DFT results

wurtzite Zn0.67Mg0.33O with 8.33% Li on the cation sublattice compensated by V_O on 4.17% of O sites, fully relaxed, single Zn28Mg16Li4O46 SQS by HSE06 on r2SCAN+rVV10 geometries (remark: this method missed its lab check) -> calculated bandgap (counting any defect levels) 3.3 eV
perovskite SrZrO3 with 2 substitutional Y_Sr and 1 V_Sr in 8 formula units, most stable configuration found, stress-free, Pm symmetry by HSE06 on r2SCAN+rVV10 geometries (remark: not checked against measurements) -> calculated bandgap 5.5 eV
wurtzite GaN with Ca on 8.33% of the cation sites and Sn on 8.33% of the cation sites, stress-free, one quasi-random Ga40Ca4Sn4N48 cell by r2SCAN+rVV10 (remark: the same calculation in HSE06 missed its lab check) -> calculated bandgap (counting any defect levels) 1.5 eV
polar orthorhombic (Pca21) Hf0.5Zr0.5O2 with Ba on 6.25% of the cation sites and W on 6.25% of the cation sites, stress-free, one quasi-random Hf14Zr14Ba2W2O64 cell, uniform polarization reversal with the polar and spacer layers swapping roles by HSE06 on r2SCAN+rVV10 geometries -> calculated bandgap (at the transition state) 4.1 eV
wurtzite Al0.75Sc0.25N co-doped with Ca (8.33% of cation sites) and Zr (8.33% of cation sites), zero external stress, single Al28Sc12Zr4Ca4N48 SQS cell, lowest-lying free (unconstrained) switching path found, 48-f.u. cell by HSE06 on r2SCAN+rVV10 geometries -> calculated bandgap (at the transition state) 3.2 eV
180° domain wall on the (100) plane of Pca2_1 ZrO2, tetragonal mode not reversed, polar layers unshifted, strain ⊥ P: -3% along a, 0% along b by HSE06 on r2SCAN+rVV10 geometries (remark: not checked against measurements) -> calculated bandgap (of a single domain, on the supercell's k-mesh) 5.6 eV, calculated bandgap (with the walls, on the supercell's k-mesh) 5.4 eV, VBM position relative to the single-domain VBM 0.05 eV, E_c − E_c(single domain) -0.14 eV
zinc blende ZnO doped with 16.7% Ca on the cation sites, fully relaxed, single Zn40Ca8O48 SQS by DFT (LDA) (remark: the same calculation in HSE06 missed its lab check) -> calculated bandgap (counting any defect levels) 1.2 eV
6L MoS2 with AbA-BcB-CaC-AbA-CaC-BcB stacking, site order: bottom to top, uppercase = anion by optB86b-vdW (remark: not checked against measurements) -> calculated bandgap 0.9 eV
bilayer of GaSe-type GaInSe2 (Se-In-Ga-Se from the bottom) on ZrSe2 in AbC BccB stacking, stacking listed bottom to top, anions in uppercase, layers strained to a common in-plane lattice constant by DFT (LDA) (remark: not checked against measurements) -> calculated bandgap 0.4 eV
a bilayer of GaSe-type GaInS2 (S-Ga-In-S from the bottom) in AbbA CaaC stacking, sites lettered from the bottom, anions in capitals by rev-vdW-DF2 with spin-orbit coupling (remark: not checked against measurements) -> calculated bandgap 1.3 eV
wurtzite ZnO with 8.33% Na on the cation sublattice compensated by V_O on 4.17% of O sites, fully relaxed, single Zn44Na4O46 SQS by HSE06 on r2SCAN+rVV10 geometries (remark: this method missed its lab check) -> calculated bandgap (counting any defect levels) 2.3 eV
zinc blende GaN doped with 25% Cr on the cation sites, fully relaxed, single Ga36Cr12N48 SQS by HSE06 on r2SCAN+rVV10 geometries (remark: this method missed its lab check) -> calculated bandgap (counting any defect levels) 0.9 eV
polar o-HfO2 with 6.25% of the cations replaced by Sc and 1.56% of the O sites left vacant as compensation, +1% biaxial strain relative to the polar phase's (001) plane, lowest-energy orientation for this phase, one Hf30Sc2O63 SQS cell by r2SCAN+rVV10 (remark: not checked against measurements) -> calculated bandgap (counting any defect levels) 3.9 eV
(Sr, Ta) co-doped monoclinic HfO2 (P21/c) with 3.12% Sr and 6.25% Ta on the cation sites, fully relaxed, single Hf29Ta2SrO64 SQS by r2SCAN+rVV10 (remark: not checked against measurements) -> calculated bandgap (counting any defect levels) 4.2 eV
monoclinic Hf0.5Zr0.5O2 (P21/c) with uncompensated O vacancies on 1.56% of O sites, -2% biaxial strain relative to the polar phase's (111) plane, lowest-energy orientation for this phase, one Hf16Zr16O63 SQS cell by DFT-r2SCAN (remark: not checked against measurements; the monoclinic phase is strongly distorted) -> calculated bandgap (counting any defect levels) 1.7 eV
wurtzite GaN co-doped with Li (12.5% of cation sites) and Ta (12.5% of cation sites), 0 GPa, one Ga36Li6Ta6N48 quasirandom supercell, spatially uniform +P to −P switching through P6_3/mmc by HSE06 on r2SCAN+rVV10 geometries -> calculated bandgap (at the transition state) 1.6 eV
co-substituted orthorhombic Hf0.5Zr0.5O2 (space group Pbcn, No. 60) with 12.5% Ta occupancy of the cation sites and 6.25% N occupancy of the anion sites, fully relaxed, single Hf14Zr14Ta4O60N4 SQS by HSE06 on r2SCAN+rVV10 geometries (remark: not checked against measurements) -> calculated bandgap (counting any defect levels) 4.9 eV
(Zn, W) co-doped layered hexagonal GaN with 6.25% Zn and 2.08% W on the cation sites, layers held flat, fully relaxed, single Ga44Zn3WN48 SQS by HSE06 on r2SCAN+rVV10 geometries (remark: this method missed its lab check) -> calculated bandgap (counting any defect levels) 2.5 eV
centrosymmetric orthorhombic Pbcn HfO2 with La on 6.25% of the cation sites, O vacancies compensating the dopants on 1.56% of the O sites and uncompensated O vacancies on 3.12% of the O sites, fully relaxed, single Hf30La2O61 SQS by DFT-PBEsol (remark: not checked against measurements; an electronic state is unsure) -> calculated bandgap (counting any defect levels) 0.3 eV
polar o-ZrO2 with 6.25% of the cations replaced by Ga and 1.56% of the O sites left vacant as compensation, -3% biaxially strained (001) film, disorder represented by a single Zr30Ga2O63 SQS, concerted polarization flip, polar and spacer layers exchanging roles by HSE06 on r2SCAN+rVV10 geometries -> calculated bandgap (at the transition state) 5.0 eV
centrosymmetric orthorhombic Pbcn HfO2 with Ca on 3.12% of the cation sites, O vacancies compensating the dopants on 1.56% of the O sites and uncompensated O vacancies on 3.12% of the O sites, fully relaxed, single Hf31CaO61 SQS by HSE06 on r2SCAN+rVV10 geometries (remark: not checked against measurements) -> calculated bandgap (counting any defect levels) 1.6 eV
antipolar Pbca phase of ZrO2 with In substituted on 6.25% of the cation sites and 1.56% of the O sites vacant for charge compensation, -2% biaxial strain relative to the polar phase's (111) plane, lowest-energy orientation for this phase, one Zr30In2O63 SQS cell by DFT-PBEsol (remark: not checked against measurements) -> calculated bandgap (counting any defect levels) 3.3 eV
antipolar Pbca phase of Hf0.75Zr0.25O2 with Ga substituted on 12.5% of the cation sites and 3.12% of the O sites vacant for charge compensation, fully relaxed, single Hf21Zr7Ga4O62 SQS by HSE06 on r2SCAN+rVV10 geometries (remark: not checked against measurements) -> calculated bandgap (counting any defect levels) 5.5 eV
perovskite (BaTiO3)_8 containing 6 Ba-site Y and 6 Ti-site Al, single special quasi-random cell, stress-free bulk, Cc by HSE06 on r2SCAN+rVV10 geometries (remark: not checked against measurements) -> calculated bandgap 4.5 eV